Calculated properties

With r2SCAN+rVV10, we obtain for manganese at an interstitial site (Mn(i)) in BiSbTe3 in P2/m, no. 10 (atomically ordered alloy) a net atomic charge of Mn from Bader analysis, defect charge state +2 of 0.99 e.
Calculations on a manganese-on-scandium substitution (Mn(Sc)) in ordered Sc0.125Al0.875N in Cm, no. 8 (atomically ordered alloy) with DFT (r2SCAN) yield a net atomic charge of Mn from Bader analysis, defect charge state +2 of 1.69 e, a net atomic charge of Mn from Bader analysis, defect charge state +1 of 1.63 e, a net atomic charge of Mn from Bader analysis, defect charge state 0 of 1.50 e and a net atomic charge of Mn from Bader analysis, defect charge state -1 of 1.27 e.